Calculated properties

Q: What does r2SCAN meta-GGA give for a neutral O vacancy in Ba4CoRe2O12 in R-3m (O-rich)?
A: The E$_{f}$ is 3.80 eV.